DFT results

When the (101) surface of CsMn2P2 [No. 139] (film thickness 3.6 Å) is calculated with LDA (remark: doubtful: it includes the strain energy of another functional's geometry), the γ_surf is 1.26 J/m².